Within SevenNet-0+D3(BJ) (machine-learned potential), a sheet of CuF3 (C2/m) (1 layer) is found to have a cleavage energy of 0.08 J/m². Within vdW-DF-cx, substitutional Se on the O site in Cu3Ti3O (Fd-3m) (sublattice concentration 1/4) is found to have a density of states within about 0.4 eV of the Fermi level of 0.936 states/eV per atom. Within EAM (force field), a (110)-oriented ordered W0.25Mo0.75 surface (Fm-3m) (thickness t = 4.4 Å) is found to have a surface energy of 2.28 J/m². Within PBEsol, a (110)-oriented AlInSc2N4 surface (P4/mmm) (thickness t = 8.9 Å) is found to have an electron affinity of 3.41 eV. The neutral Ir vacancy in ZnIr2Zr (Fm-3m) (simulation box of 32 atoms) was studied in N12, where its density of states within about 0.4 eV of the Fermi level equals 0.292 states/eV per atom. Within r2SCAN+D3(BJ)-ATM, the (001) surface of Zn2NI (Pnma) (11.8 Å film) is found to have an electron affinity of 4.00 eV. The (0001) surface of Co3Al4 (R-3m) (6.4 Å film) was studied in r2SCAN, where its mean distance to the nearest neighbour equals 2.391 Å, its distance between the film's outermost nuclei equals 4.794 Å and its shortest distance between two atoms equals 2.386 Å. Within rVV10, substitutional P on the S site (site 2 of 4) in Hf4S4SeTe3 (P3m1) (sublattice concentration 1/12) is found to have a substitution energy of 2.25 eV. Within AM05, the neutral S vacancy (site 2 of 3) in Zn4HgS3Te2 (Cm) (30-atom supercell, referenced to the pure elements) (remark: doubtful: it includes the strain energy of another functional's geometry) is found to have a formation energy of 4.05 eV. The (001) surface of Sn4S5 (I4/m) (8.3 Å film) was studied in HSE06, where its calculated band gap equals 0.00 eV. Within HSE06+D3(BJ), substitutional As on the Se site (site 1 of 5) in HfSSe (P1) (sublattice concentration 1/10) (remark: doubtful: the moment doesn't fit the electron count, so bands are partly filled on this k-mesh) is found to have a calculated widest gap near the Fermi level of 0.684 eV, a calculated gap between filled and empty levels of 0.000 eV, a net spin moment of the cell of 0.500 μB and a largest spin moment on one atom of 0.135 μB. Within rMS-RPBEl, Sn2Ga3PdCa3 (P-62m) is found to have a density of states within about 0.4 eV of the Fermi level of 0.388 states/eV per atom. Within PBEsol, AlPt3Y2 (P6_3/mmc) is found to have a density of states within about 0.4 eV of the Fermi level of 0.500 states/eV per atom, a shear modulus (Hill average) of 74.99 GPa, a Young's modulus (Hill average) of 194.0 GPa, an elastic constant C11 of 302.2 GPa, an elastic constant C12 of 82.75 GPa and an elastic constant C13 of 90.18 GPa. Substitutional Pd on the Sn site in A15 SnV3 (sublattice concentration 1/8) was studied in WC, where its density of states within about 0.4 eV of the Fermi level equals 1.333 states/eV per atom. a (11-20)-oriented Ga4InN2As3 surface (R3m) (thickness t = 7.4 Å) was studied in PBEsol, where its ionization energy equals 4.86 eV. A (10-10) surface slab of InNi2Mg (~11 Å thick, indexed on the ordered crystal's axes, outermost In replaced by Al) was studied in LDA, where its work function equals 4.54 eV. Within PBEsol, neutral antisite Mg on the Zn sublattice in Zn2Au4ScMg (R-3m) (32-atom supercell, referenced to the pure elements) is found to have a formation energy of -0.54 eV. PbK2SeTe (P2_1/m) was studied in PBEsol+D3, where its hole mass (harmonic mean over directions) equals 0.622 m_e. a (001)-oriented NiCo surface (C2/m) (thickness t = 3.8 Å) was studied in PBEsol+SOC, where its density of states within about 0.2 eV of the Fermi level equals 1.460 states/eV per atom, its largest spin moment on one atom equals 1.748 μB and its largest orbital moment on one atom, in size equals 0.092 μB. Within PBEsol, ZrSc5N6 (C2/m) is found to have a density of states within about 0.4 eV of the Fermi level of 0.126 states/eV per atom. Within PBE0, VY2AsO8 (I-4m2) (remark: doubtful: it includes the strain energy of another functional's geometry) is found to have an energy of mixing from YVO4 and YAsO4 in the I41/amd structure of -0.233 meV/atom. Within r2SCAN, the neutral Cd vacancy (next to 3 O and 1 S) in Cd2OS (P3m1) (36-atom supercell, referenced to the pure elements) is found to have a formation energy of 3.93 eV. Within LDA, a neutral C interstitial in CoLiCs2C6N6 (Fm-3m) (simulation box of 32 atoms) is found to have a calculated gap between filled and empty levels of 1.399 eV. Within r2SCAN, a (11-20)-oriented Ga2In2PSb3 surface (R-3m) (thickness t = 4.0 Å) is found to have a surface energy of 0.25 J/m².